DFT results

Task: estimate the optPBE-vdW result for Hf3NbN4 (#15) (remark: doubtful: it includes the strain energy of another functional's geometry).
Answer: energy of formation -1.70 eV/atom

Task: estimate the revTPSS result for Au2SnSb (#123) (-0.8% uniaxial deformation along [110]).
Answer: volume 22.5 Å³/atom

Task: estimate the SevenNet-0 (machine-learned potential) result for Co3Pd5 (#25) (remark: without LO-TO splitting).
Answer: top optical phonon 246 cm-1

Q: What does PET-OMat-S (machine-learned potential) give for ordered Ta1.5Nb1.5W2Mo2 (#38) (Amm2-ordered, unlike-pair fraction 67%)?
A: The bulk modulus is 230 GPa.